Computed values

formula  symmetry  case  functional  result
La$_{2}$MoO$_{6}$  I4$_{1}$/acd  (116) surface  r2SCAN  γ$_{surf}$ 0.59 J m-2
Sn$_{6}$GeO$_{8}$  F$\bar{4}$3m  -  r2SCAN  cell volume per atom 19.4 A^3/atom
Ti$_{2}$Ni$_{3}$Zn  P$\bar{3}$m1  -  r2SCAN  elongation of the Wulff shape 1; Wulff shape flatness 1.02; relative area of the most exposed facet family in the Wulff construction 43.8 %; area-averaged γ of the equilibrium crystal shape (ECS) 1.91 J m-2; formation energy of a 5-nanometer particle -0.190 eV/atom; sphericity of the Wulff shape 0.93
WIr2  Immm  -  r2SCAN  magnetic moment 0.00 μ_B/atom